Calculated properties

Task: estimate the PBEsol result for Ni1 O4 Pb1 Rb2 [No. 10] (remark: doubtful: the gap is so narrow that the bands may be inverted).
Answer: CBM effective mass 0.44 m_0

Task: estimate the HSE06 result for Br1 Cu1 I1 Tl1 [No. 156].
Answer: CBM effective mass 0.56 m_0

Task: estimate the HSE06+D3(BJ) result for As1 Cl2 F1 [No. 8] (at 1 gigapascals).
Answer: CBM effective mass 0.81 m_0

Q: What does r2SCAN give for Ca1 H1 Li2 P1 [No. 63] (in the Li<sub>2</sub>SrPH lattice)?
A: The CBM effective mass is 1.08 m_0.

Q: What does r2SCAN give for S1 Te1 Ti1 [No. 24]?
A: The CBM effective mass is 1.17 m_0.

Task: estimate the LDA result for Li8 O16 Se3 W1 [No. 3].
Answer: CBM effective mass 1.05 m_0

Q: What does PBEsol give for TeSe3O [P1] (at 2 GPa)?
A: The CBM effective mass is 0.52 m_0.

Q: What does PBEsol give for ordered RbTe<sub>0.5</sub>Se<sub>0.5</sub>S<sub>2</sub> [No. 1] (+1.2% [001] uniaxial strain)?
A: The CBM effective mass is 0.86 m_0.

Task: estimate the r2SCAN result for ordered Hg<sub>0.5</sub>Zn<sub>0.5</sub>Se [No. 8] (Cm-type order, 54% pairs of dissimilar atoms).
Answer: CBM effective mass 0.04 m_0

Q: What does LDA give for C8H2Cl4O4 [C2/m] (at 4.5 GPa) (remark: doubtful)?
A: The CBM effective mass is 1.80 m_0.

Q: What does r2SCAN give for tetragonal calcium titanate [No. 140] (remark: doubtful)?
A: The CBM effective mass is 0.87 m_0.

Q: What does r²SCAN+rVV10 give for C<sub>14</sub>H<sub>24</sub>Si<sub>2</sub> [No. 12] (remark: doubtful)?
A: The CBM effective mass is 2.30 m_0.

Q: What does HSE06 give for O8 P2 Pb1 Zr1 [No. 12] (remark: doubtful)?
A: The CBM effective mass is 1.68 m_0.

Task: estimate the mTASK result for ordered ZnSiP<sub>1.5</sub>Sb<sub>0.5</sub> [No. 5] (remark: doubtful).
Answer: CBM effective mass 0.41 m_0

Task: estimate the r2SCAN result for MgCd2HgS4 [I-42m].
Answer: CBM effective mass 0.18 m_0

Task: estimate the LAK result for C<sub>2</sub>H<sub>4</sub>N<sub>2</sub>O<sub>2</sub> [No. 14] (at 3 gigapascals).
Answer: CBM effective mass 1.08 m_0